Calculated properties

Task: estimate the HSE06 on r2SCAN geometries result for an extra Mo atom in organosilicate glass (SiCOH), CH2 bridge fraction 25% (charge +1, mean over cells) (remark: not checked against measurements; the glass is a bond-switching model; an electronic state is unsure).
Answer: barrier to migrate 10 Å from its lowest site 0.99 eV

Q: What does HSE06 on r2SCAN geometries give for a Ga atom (bonded to 4 O; 2.44 Å from the defect) at interstitial H (charge +1; as a hydroxyl; nearest metals Ga at 2.3 Å, Ga at 2.4 Å, Ga at 2.4 Å, Ga at 2.8 Å and Ga at 3.0 Å) in glassy Ga2O3 (remark: such values missed their lab check; a learned potential made the glass)?
A: The quadrupole coupling C_Q of ⁷¹Ga is -17.4 MHz.